Computed values

| compound | space group | case | theory | remark | result |
|---|---|---|---|---|---|
| Au4Ta | C2/m | neutral interstitial hydrogen atom (H_i), 30-atom simulation cell, Au-rich chemical potentials | TM | doubtful: it includes the strain energy of another functional's geometry | E_f 0.81 eV |
| Ru2LaGeN | Cmcm | - | PBEsol | - | bulk modulus K 178 GPa |
| Al3InP3As | P1 | germanium incorporated on the aluminum sublattice (Ge_Al) (site 2 of 3), 1 in every 12 substituted | r2SCAN | - | a-axis length 3.987 Å; cell parameter along the b axis 6.929 Å; c-axis lattice parameter 6.881 Å; mean distance between the dopant and its 4 nearest neighbours 2.474 Å; relative change in mean atomic volume 0.486 % |
| RhTi2Si2 | P4/mbm | - | HSE06 | - | density of states N(E) averaged over approximately E_F ± 0.4 eV 0.320 states/eV per atom |